Calculated properties

crystal	space group	system	method	mean outward shift of the defect site's first shell of neighbours [Å]	largest shift of a host atom [Å]
SSe3SnTi	P3m1	neutral Sn vacancy (next to 6 Se), 36-atom cell	r2SCAN+D3(BJ)	-0.080	0.136
F3PdTl	Pm-3m	neutral Pd vacancy, 40-atom cell	r2SCAN	0.176	0.176
BaO8Ta5	P4/m	neutral O vacancy (site 2 of 2), 28-atom cell	r2SCAN	-0.011	0.045
Co2Fe5Ni	Pm	neutral antisite Ni on the Fe sublattice (next to 1 Co, 5 Fe and 2 Ni), 32-atom cell	r2SCAN	0.009	0.043
Ga7P3As4	Imm2	neutral As vacancy (site 1 of 4), 28-atom cell	r2SCAN	-0.176	0.901
Be12W	I4/mmm	neutral W vacancy, 52-atom cell	r2SCAN	0.031	0.065
Pt4Ni3	R3	neutral Pt-on-Ni antisite, 28-atom cell	r2SCAN	0.034	0.099
In3N6Sc2Y	P4mm	neutral antisite Sc on the In sublattice (site 1 of 3), 48-atom cell	r2SCAN	-0.038	0.075
Cd3S4TeZn2	Imm2	neutral antisite Te on the Zn sublattice (next to 4 S), 30-atom cell	r2SCAN	0.350	0.475
Ni3Rb2S4	Fmmm	neutral S vacancy, 36-atom cell	HSE06	0.036	0.260
Cd3Se7Zn4	R3	neutral Cd vacancy, 42-atom cell	r2SCAN	-0.205	0.276
Al5Ba4GaSr	P-6m2	neutral Ba vacancy (14-fold site), 33-atom cell	r2SCAN	-0.118	0.648